DFT results

Within DFT-HSE06, a (110) slab of monoclinic Ca2Pd2In3 in C2/m, No. 12 (8.0 Å thick film) (remark: doubtful: it includes the strain energy of another functional's geometry) is found to have a surface energy of 0.99 J/m². A (001) slab of orthorhombic Hf2TaGe6 in C222, No. 21 (6.9 Å thick film) was studied in DFT-PBEsol, where its surface energy equals 1.79 J/m². Zr_Ta (next to 2 Ir and 6 W) in orthorhombic Ta4W3Ir in Pmmm, No. 47 (1/16 substitution) was studied in PET-OMat-S (machine-learned potential), where its substitution energy equals 0.33 eV. Within rMS-RPBEl, Sb substituting for P (site 2 of 4) in InGa3P3As in Cm (1 in 12) (remark: doubtful: it includes the strain energy of another functional's geometry) is found to have a substitution energy of 0.78 eV.